Calculated properties

According to LAK on r2SCAN geometries, an O atom (bonded to 2 In and 2 Zn; 3.83 Å from the defect) at an O vacancy (charge 0; the missing O was bonded to 1 In, 1 Ga and 1 Zn; nearest metals Ga at 1.6 Å, In at 2.4 Å, Zn at 2.5 Å, Zn at 2.8 Å and In at 3.0 Å) in InGaZnO4 (amorphous, quench rate = 270 K/ps) (remark: such values missed their lab check; a learned potential made the glass; it may ionize in a larger cell) has a C_Q (e²qQ/h) of ¹⁷O of 2.25 MHz. At the r2SCAN level, an O atom (bonded to 1 In, 1 Ga and 1 Zn; 3.48 Å from the defect) at an O vacancy holding one H (charge -1; as H on metal; the missing O was bonded to 2 In and 1 Ga; nearest metals In at 1.9 Å, In at 2.1 Å, Ga at 2.9 Å, In at 3.1 Å and Ga at 3.2 Å) in amorphous In-Ga-Zn oxide (In:Ga:Zn = 4:2:3) (remark: such values missed their lab check; a learned potential made the glass; it may ionize in a larger cell; metals trap two of the electrons, and in HSE06 such forms are almost never as stable as charge +1; includes a lasting rearrangement of the glass) shows a C_Q (e²qQ/h) of ¹⁷O of 4.17 MHz and a quadrupolar asymmetry parameter ηQ of 0.47. According to HSE06 on r2SCAN geometries, an O atom (bonded to 3 In; 2.73 Å from the defect) at interstitial H (charge -1; as H on metal; nearest metals Zn at 1.7 Å, In at 2.1 Å, Ga at 2.2 Å, In at 3.2 Å and In at 3.7 Å) in a-In–Ga–Zn–O with cation ratio In:Ga:Zn = 4:1:1 (remark: such values missed their lab check; a learned potential made the glass; usually not the lowest form at this charge; includes a lasting rearrangement of the glass) has a C_Q (e²qQ/h) of ¹⁷O of 6.30 MHz.